Simulation summary

Calculations on YWC2 (space group Pnma) with r2SCAN meta-GGA yield a lowest bulk plasmon energy of 17.44 eV and a width of the photon-energy range with hyperbolic dispersion of 0.00 eV.
Calculations on ThPb3 intermetallic (space group No. 221) with r2SCAN meta-GGA yield a lowest bulk plasmon energy of 13.05 eV.
Calculations on NiRh3Zn4 intermetallic (space group No. 123) with r2SCAN meta-GGA yield a lowest bulk plasmon energy of 18.50 eV.
Calculations on uranium dodecaboride (space group No. 225) with r2SCAN meta-GGA yield a lowest bulk plasmon energy of 20.77 eV.
With r2SCAN meta-GGA, we obtain for plutonium arsenide (space group No. 221) a lowest bulk plasmon energy of 15.37 eV.
Calculations on In7Sn2 intermetallic (space group No. 162) with r2SCAN meta-GGA yield a lowest bulk plasmon energy of 11.47 eV and a width of the photon-energy range with hyperbolic dispersion of 0.00 eV.
With r2SCAN meta-GGA, we obtain for magnesium ruthenium silicide (MgRu3Si2) (space group No. 123) a lowest bulk plasmon energy of 21.78 eV and a width of the photon-energy range with hyperbolic dispersion of 0.00 eV.
Calculations on tantalum vanadium boride (Ta2VB6) (space group No. 191) with r2SCAN meta-GGA yield a lowest bulk plasmon energy of 23.34 eV.
Calculations on palladium diselenide (space group No. 166) with r2SCAN+rVV10 yield a lowest bulk plasmon energy of 4.17 eV.
With r2SCAN meta-GGA, we obtain for Mg2Pt6B (space group P4/mmm) a lowest bulk plasmon energy of 22.03 eV.
Calculations on calcium rhodium germanide (CaRh3Ge2) (space group No. 191) with r2SCAN meta-GGA yield a lowest bulk plasmon energy of 12.91 eV and a width of the photon-energy range with hyperbolic dispersion of 0.00 eV.
With r2SCAN meta-GGA, we obtain for zirconium gold sulfide (Zr3AuS) (space group No. 63) a lowest bulk plasmon energy of 15.21 eV.
Calculations on Ni2Ir intermetallic (space group No. 71) with r2SCAN meta-GGA yield a lowest bulk plasmon energy of 23.96 eV.
With r2SCAN meta-GGA, we obtain for ZrTaN (space group P4/nmm) a lowest bulk plasmon energy of 17.02 eV.
With r2SCAN+rVV10, we obtain for iridium sulfide (IrS4) (space group No. 14) a lowest bulk plasmon energy of 21.43 eV and a width of the photon-energy range with hyperbolic dispersion of 0.00 eV.
With r2SCAN meta-GGA, we obtain for Ba2Pd2In (space group C2/c) a lowest bulk plasmon energy of 8.62 eV.
With r2SCAN meta-GGA, we obtain for Mn3Al intermetallic (space group No. 139) a lowest bulk plasmon energy of 16.81 eV and a width of the photon-energy range with hyperbolic dispersion of 0.00 eV.
Calculations on Mn2FeGe (space group F-43m) with r2SCAN meta-GGA yield a lowest bulk plasmon energy of 18.12 eV.